ordered AuBr₀.₅I₀.₅ (Cmme), neutral interstitial I, 32-atom cell, from the pure elements by optPBE-vdW (remark: doubtful: it includes the strain energy of another functional's geometry) → E_form 1.44 eV
Pt₂CuIn(100) surface (I4/mmm), 6.0 Å film by PET-OMat-S (machine-learned potential) → surface formation energy 1.39 J/m^2
Sr₂Ni₂SnGe₃ (Cm) by DFT (LDA) (remark: doubtful: it includes the strain energy of another functional's geometry) → E_form -0.57 eV per atom
TaNbCo₃Al₃ (P4mm), substitutional Ni on the Co site (next to 4 Al, 4 Co and 4 Ta), 1 in 12 by DFT-r2SCAN → substitution energy E_sub -0.27 eV